Computed values

the reaction 2 MoOF4(g) + 3/2 N2H4(g) → Mo(s) + MoO2F2(g) + 3/2 N2(g) + 6 HF(g) by ωB97M-V with measured sublimation enthalpies (remark: this method missed its lab check) => enthalpy of reaction at 298 K -0.87 eV